Computed values

rearranged form of amorphous SiO2 with OH, then modified (added HCl: 2.8 per nm²), recoil ejection of Cl from the surface, kick along the outward normal to the Cl atom, which has no covalent bonds to the surface and lies 0.25 Å below the highest atom, 1.45 nm² cell at 0 K by r2SCAN+rVV10 on r2SCAN geometries (remark: not checked against measurements; it's an ion on the surface but leaves neutral, so this includes moving an electron; a learned potential made the glass) => unrelaxed removal energy of neutral Cl (all atoms fixed) 5.72 eV
Si0.5Ge0.5(100)-(2×1), with one H on each dimer atom, then modified (H replaced by Cl: 6.5 per nm²), recoil ejection of GeCl from the surface, kick along the outward normal to the group GeCl as a whole, which has 2 Ge-Ge and 1 Ge-Si bonds to the surface and whose Ge lies 2.05 Å below the highest atom, 1.22 nm² cell at 0 K by HSE06 on r2SCAN geometries (remark: not checked against measurements) => energy to remove a neutral GeCl fragment to infinity without any relaxation 5.11 eV
p(2×2)-reconstructed Ge(100) slab (initially adsorbate-free, tilted dimers) with O added at a surface density of 3.1 nm⁻², recoil ejection of O from the surface, O recoil perpendicular to and away from the surface, site 0.13 Å below the outermost atom, 2 O–Ge surface bonds, cell area 1.28 nm², 0 K by r2SCAN (remark: this method missed its lab check on differences between elements' cohesive energies) => unrelaxed removal energy of neutral O (all atoms fixed) 6.87 eV
initially bare cubic TaN(100), then modified (added F: 10.4 per nm²), recoil ejection of F from the surface, fluorine at the very top of the slab, attached through 1 F–Ta bond, recoiling perpendicularly outward, 0 K, 0.77 nm² cell by r2SCAN (remark: not checked against measurements; r2SCAN probably overstates the slab's magnetism) => unrelaxed removal energy of neutral F (all atoms fixed) 5.90 eV
monolayer MoS2 with 5.7 O per nm² added, recoil ejection of SO3 from the surface, kick along the outward normal to the group SO3 as a whole with ligands that it shared with its neighbours, which has 1 S-Mo, 1 S-O and 1 O-Mo bonds to the surface and whose S lies 1.18 Å below the highest atom, 1.40 nm² cell at 0 K by HSE06 on r2SCAN geometries (remark: not checked against measurements) => energy to remove a neutral SO3 fragment to infinity without any relaxation 5.92 eV
initially bare diamond(100), with symmetric dimers (2×1), then modified (added F: 4.0 per nm²), recoil ejection of F from the surface, fluorine at the very top of the slab, attached through 1 F–C bond, recoiling perpendicularly outward, 0 K, 1.01 nm² cell by r2SCAN+rVV10 on r2SCAN geometries (remark: the same calculation in r2SCAN missed its lab check on differences between elements' cohesive energies) => unrelaxed removal energy of neutral F (all atoms fixed) 5.12 eV
(111) surface of copper, initially bare, with 4.6 nitrogen atoms added per square nanometer, recoil ejection of CuN from the surface, outward normal recoil on the CuN moiety as a whole, bridging ligands shared with neighbours included, surface coordination 8 Cu-Cu/1 Cu-N/3 N-Cu, Cu 0.27 Å down from the highest atom, 0.66 nm² surface cell, 0 K by RPBE on r2SCAN geometries (remark: the same calculation in r2SCAN missed its lab check on differences between elements' cohesive energies) => energy to remove a neutral CuN fragment to infinity without any relaxation 5.40 eV
initially bare amorphous HfO2, then modified (added HBr: 5.0 per nm²), recoil ejection of H2O from the surface, kick along the outward normal to the group H2O as a whole, which has 1 O-Hf bond to the surface and whose O lies 3.60 Å below the highest atom, 1.19 nm² cell at 0 K by HSE06 on r2SCAN geometries (remark: not checked against measurements; a learned potential made the glass) => energy to remove a neutral H2O fragment to infinity without any relaxation 1.33 eV
p(2×2)-reconstructed Si(100) slab (initially adsorbate-free, tilted dimers) with HBr added at an areal density of 6.8 nm⁻², recoil ejection of Br from the surface, bromine at the very top of the slab, attached through 1 Br–Si bond, recoiling perpendicularly outward, 0 K, 1.18 nm² cell by RPBE on r2SCAN geometries (remark: the same calculation in r2SCAN missed its lab check on differences between elements' cohesive energies) => unrelaxed removal energy of neutral Br (all atoms fixed) 3.42 eV
fluorinated α-Al2O3(0001), with 15.3 bridging F per nm², then modified (O replaced by 2 F: 0.7 per nm²), recoil ejection of AlF from the surface, kick along the outward normal to the group AlF as a whole, which has 3 Al-F bonds to the surface and whose Al lies 1.63 Å below the highest atom, 1.37 nm² cell at 0 K by PBEsol on r2SCAN geometries (remark: not checked against measurements) => energy to remove a neutral AlF fragment to infinity without any relaxation 12.27 eV
originally bare β-Si3N4(10-10) where 2 N were replaced by 3 O at 0.8 per nm², recoil ejection of O from the surface, outermost surface O, 2-fold coordinated to Si, kicked straight out along the normal, lateral cell area 1.32 nm², 0 K by PBEsol on r2SCAN geometries (remark: not checked against measurements) => unrelaxed removal energy of neutral O (all atoms fixed) 8.77 eV
4H-SiC(0001), with one H on each top Si atom, recoil ejection of C from the surface, kick 50° from the outward normal at a random open azimuth to the C atom, which has 4 C-Si bonds to the surface and lies 2.10 Å below the highest atom, 0.98 nm² cell at 0 K by HSE06 on r2SCAN geometries (remark: not checked against measurements) => unrelaxed removal energy of neutral C (all atoms fixed) 13.40 eV
initially bare TiN(100) with 8.4 O_N substitutions per nm², recoil ejection of TiO from the surface, outward-normal kick to the whole TiO group incl. shared ligands, 2 Ti-N, 2 Ti-O and 4 O-Ti bonds to the surface, Ti 0.36 Å below the highest atom, 0.71 nm² cell, 0 K by RPBE on r2SCAN geometries (remark: not checked against measurements) => energy to remove a neutral TiO fragment to infinity without any relaxation 9.19 eV
bare wurtzite ZnO(10-10), recoil ejection of Zn from the surface, kick 25° from the outward normal at a random open azimuth to the Zn atom, which has 3 Zn-O bonds to the surface and lies 0.34 Å below the highest atom, 1.34 nm² cell at 0 K by PBEsol on r2SCAN geometries (remark: not checked against measurements) => unrelaxed removal energy of neutral Zn (all atoms fixed) 6.28 eV
Mo(110), with half a layer of O in threefold hollows (2×1), then modified (added F: 7.2 per nm²), recoil ejection of F from the surface, kick along the outward normal to the F atom, which has 3 F-Mo bonds to the surface and lies 0.02 Å below the highest atom, 1.12 nm² cell at 0 K by r2SCAN+rVV10 on r2SCAN geometries (remark: the same calculation in r2SCAN missed its lab check on differences between elements' cohesive energies) => unrelaxed removal energy of neutral F (all atoms fixed) 4.99 eV